Computed values

We ran PBEsol+DMFT on tetragonal Mn3Co4Ge (P4/mmm, #123) and found that its largest local d moment surviving at long times in the paramagnet is 3.437 Bohr magnetons and its maximum equal-time d-shell moment is 3.622 Bohr magnetons. We ran PBEsol+DMFT on tetragonal HfFe2B2 (I4/mmm, #139) (+1.5% (001) biaxial strain) and found that its largest local d moment surviving at long times in the paramagnet is 0.732 Bohr magnetons, its maximum equal-time d-shell moment is 1.875 Bohr magnetons and its effective mass enhancement is 1.859. When hexagonal IrCo5 (P-62m, #189) ([1-100]–[0001] shear strain: +1.2%) is calculated with PBEsol+DMFT, the largest local d moment surviving at long times in the paramagnet is 0.643 Bohr magnetons, the maximum equal-time d-shell moment is 1.598 Bohr magnetons and the effective mass enhancement is 1.855. We ran PBEsol+DMFT on Rh6NiPt (Cmmm) and found that its largest local d moment surviving at long times in the paramagnet is 0.329 Bohr magnetons, its maximum equal-time d-shell moment is 1.316 Bohr magnetons and its effective mass enhancement is 1.388. When tetragonal In2TiFCl4 (P4/mmm, #123) is calculated with PBEsol+DMFT, the largest local d moment surviving at long times in the paramagnet is 0.981 Bohr magnetons and the maximum equal-time d-shell moment is 1.320 Bohr magnetons. When Ti2Se (P63/mmc) (on the lattice of Hf2Se) is calculated with PBEsol+DMFT, the largest local d moment surviving at long times in the paramagnet is 0.199 Bohr magnetons, the maximum equal-time d-shell moment is 1.665 Bohr magnetons and the effective mass enhancement is 1.304. We ran PBEsol+DMFT on Ni4Au3 (I4/mmm) and found that its largest local d moment surviving at long times in the paramagnet is 0.394 Bohr magnetons, its maximum equal-time d-shell moment is 1.026 Bohr magnetons and its effective mass enhancement is 2.607. We ran PBEsol+DMFT on orthorhombic Fe2PdAl2B2 (Cmmm, #65) (-0.8% (001) biaxial strain) and found that its largest local d moment surviving at long times in the paramagnet is 0.677 Bohr magnetons, its maximum equal-time d-shell moment is 1.768 Bohr magnetons and its effective mass enhancement is 2.103. We ran PBEsol+DMFT on NbCo3NiAg (R3m) and found that its largest local d moment surviving at long times in the paramagnet is 0.534 Bohr magnetons, its maximum equal-time d-shell moment is 1.772 Bohr magnetons and its effective mass enhancement is 1.873. We ran PBEsol+DMFT on tetragonal MnCu3Zn4 (P4/mmm, #123) (+0.75% (100) biaxial strain) and found that its largest local d moment surviving at long times in the paramagnet is 2.663 Bohr magnetons and its maximum equal-time d-shell moment is 3.008 Bohr magnetons. We ran PBEsol+DMFT on Cu6Fe2SnS8 (P-4m2) (+3% biaxial strain in the (001) plane, other dimensions held) (remark: not the ground state) and found that its largest local d moment surviving at long times in the paramagnet is 2.890 Bohr magnetons and its maximum equal-time d-shell moment is 3.047 Bohr magnetons. When tetragonal MgPd6Ga (P4/mmm, #123) is calculated with PBEsol+DMFT, the largest local d moment surviving at long times in the paramagnet is 0.056 Bohr magnetons, the maximum equal-time d-shell moment is 0.705 Bohr magnetons and the effective mass enhancement is 1.071. When tetragonal MgCoMn2B (P4/mmm, #123) is calculated with PBEsol+DMFT, the largest local d moment surviving at long times in the paramagnet is 3.086 Bohr magnetons and the maximum equal-time d-shell moment is 3.320 Bohr magnetons. We ran PBEsol+DMFT on tetragonal Hf4PtPd (P4/mmm, #123) and found that its largest local d moment surviving at long times in the paramagnet is 0.000 Bohr magnetons, its maximum equal-time d-shell moment is 0.809 Bohr magnetons and its effective mass enhancement is 1.004. We ran PBEsol+DMFT on hexagonal vanadium(II) selenide (P63/mmc, #194) (+2.4% uniaxial deformation along [1-100]) (remark: not the ground state) and found that its largest local d moment surviving at long times in the paramagnet is 2.950 Bohr magnetons and its maximum equal-time d-shell moment is 3.098 Bohr magnetons. When rhombohedral Ca2Ni3Ga (R-3m, #166) is calculated with PBEsol+DMFT, the largest local d moment surviving at long times in the paramagnet is 0.050 Bohr magnetons, the maximum equal-time d-shell moment is 0.943 Bohr magnetons and the effective mass enhancement is 1.240. We ran PBEsol+DMFT on trigonal HfVSn3S10 (P3m1, #156) and found that its largest local d moment surviving at long times in the paramagnet is 1.036 Bohr magnetons, its maximum equal-time d-shell moment is 1.916 Bohr magnetons and its effective mass enhancement is 1.980. We ran PBEsol+DMFT on orthorhombic PbVS3 (Cmc21, #36) (using the BaVS3 cell parameters) and found that its largest local d moment surviving at long times in the paramagnet is 0.781 Bohr magnetons, its maximum equal-time d-shell moment is 1.839 Bohr magnetons and its effective mass enhancement is 2.052. We ran PBEsol+DMFT on tetragonal HfRh4In2Si (P4/mmm, #123) (-2% (001) biaxial strain) and found that its largest local d moment surviving at long times in the paramagnet is 0.022 Bohr magnetons, its maximum equal-time d-shell moment is 1.179 Bohr magnetons and its effective mass enhancement is 1.069. We ran PBEsol+DMFT on tetragonal ordered Pd2Ge0.5Si0.5 (P4/mmm, #123) and found that its largest local d moment surviving at long times in the paramagnet is 0.013 Bohr magnetons, its maximum equal-time d-shell moment is 0.757 Bohr magnetons and its effective mass enhancement is 1.022. When NiAs-type niobium(II) sulfide is calculated with PBEsol+DMFT, the largest local d moment surviving at long times in the paramagnet is 0.129 Bohr magnetons, the maximum equal-time d-shell moment is 1.693 Bohr magnetons and the effective mass enhancement is 1.125. When Ni3Pt4Cu (P4/mmm) (at 10 GPa) is calculated with PBEsol+DMFT, the largest local d moment surviving at long times in the paramagnet is 0.309 Bohr magnetons, the maximum equal-time d-shell moment is 1.056 Bohr magnetons and the effective mass enhancement is 1.478. When TiZn2Al5 (C2/m) (-2% biaxial strain in the (010) plane) is calculated with PBEsol+DMFT, the largest local d moment surviving at long times in the paramagnet is 0.104 Bohr magnetons, the maximum equal-time d-shell moment is 1.673 Bohr magnetons and the effective mass enhancement is 1.067. We ran PBEsol+DMFT on FeAuBi4 (P2/m) (on the lattice of FeAuSb4) and found that its largest local d moment surviving at long times in the paramagnet is 0.334 Bohr magnetons, its maximum equal-time d-shell moment is 1.650 Bohr magnetons and its effective mass enhancement is 1.287.